Simulation summary

| Crystal | Symmetry | Case | Functional | Result |
|---|---|---|---|---|
| alpha-Al2O3 | R-3c | Y on Al's site next to interstitial O, charge +1, C1 symmetry, atom: the defect's O, with 1 O, 1 Al and 1 Y as neighbours | r2SCAN meta-GGA | Einstein frequency along the stiffest axis (all other atoms fixed) 830 cm^-1; second-highest vibrational wavenumber from the single-atom partial Hessian (all other atoms frozen) 582 cm^-1; lowest principal Einstein frequency of the atom with the rest of the lattice held fixed 366 cm^-1 |
| monoclinic ZrO2 | - | nearest-neighbor Si_Zr–Y_Zr pair, charge -1, C1 symmetry, atom: the defect's Si, with 4 O as neighbours | r2SCAN meta-GGA | Einstein frequency along the stiffest axis (all other atoms fixed) 673 cm^-1; second-highest vibrational wavenumber from the single-atom partial Hessian (all other atoms frozen) 632 cm^-1; lowest principal Einstein frequency of the atom with the rest of the lattice held fixed 528 cm^-1 |
| 4H-SiC | P63mc | B on Si's site next to O on C's site, 4H polytype, charge 0, Cs symmetry, atom: the defect's B, with 3 C as neighbours | r2SCAN meta-GGA | Einstein frequency along the stiffest axis (all other atoms fixed) 737 cm^-1; second-highest vibrational wavenumber from the single-atom partial Hessian (all other atoms frozen) 728 cm^-1; lowest principal Einstein frequency of the atom with the rest of the lattice held fixed 473 cm^-1 |
| h-BN | P63/mmc | nearest-neighbor Mg_B–N_B pair, at the measured lattice, charge 0, C1 symmetry, atom: the defect's N, with 3 N as neighbours | r2SCAN meta-GGA | Einstein frequency along the stiffest axis (all other atoms fixed) 1092 cm^-1; second-highest vibrational wavenumber from the single-atom partial Hessian (all other atoms frozen) 972 cm^-1; lowest principal Einstein frequency of the atom with the rest of the lattice held fixed 310 cm^-1 |
| ferroelectric orthorhombic HfO2 | - | nearest-neighbor Zr_Hf–H_i pair, charge +1, C1 symmetry, atom: the defect's H, with 1 O, 1 Zr and 1 Hf as neighbours | r2SCAN meta-GGA | Einstein frequency along the stiffest axis (all other atoms fixed) 3466 cm^-1; second-highest vibrational wavenumber from the single-atom partial Hessian (all other atoms frozen) 944 cm^-1; lowest principal Einstein frequency of the atom with the rest of the lattice held fixed 785 cm^-1 |
| AlN | - | nearest-neighbor Mg_Al–Si_Al pair, charge 0, C1 symmetry, atom: the defect's Si, with 4 N as neighbours | PBEsol at r²SCAN's lattice | Einstein frequency along the stiffest axis (all other atoms fixed) 580 cm^-1 |